DFT results

| crystal | space group | case | functional | remark | result |
|---|---|---|---|---|---|
| Lu2HfN3 | P-3m1 | on the lattice of Y2HfN3 | DFT (r2SCAN) | - | density of states N(E) averaged over approximately EF ± 0.2 eV 0.170 states/eV per atom |
| TiRuAl4 | Cmmm | - | hybrid DFT (HSE06) | - | formation energy from the elements -0.4 eV atom⁻¹ |
| TaTiRu3 | Cmcm | - | DFT (r2SCAN) | - | formation energy from the elements -0.4 eV atom⁻¹ |
| Hf3Pt2 | C2/m | - | HSEsol | doubtful: this method may have relaxed the cell to another structure than the given one | density of states N(E) averaged over approximately EF ± 0.4 eV 0.667 states/eV per atom |
| LaAl2Si2 | P-3m1 | biaxial ε∥ = +3%, (0001) plane | DFT-PBEsol | without LO-TO splitting | maximum zone-center phonon frequency (no LO-TO splitting) 337 cm^-1 |
| Ba4Mg2BiAsSb2 | Pm | - | hybrid DFT (HSE06) | - | computed minimum direct energy gap 1.205 eV |
| B3As2Sb | Imm2 | +1.5% strain applied along the [010] axis | DFT-PBEsol | - | mean atomic volume 15 Å3/atom |
| V2SiMoC4 | P3m1 | - | SCAN | - | density of states N(E) averaged over approximately EF ± 0.2 eV 0.465 states/eV per atom |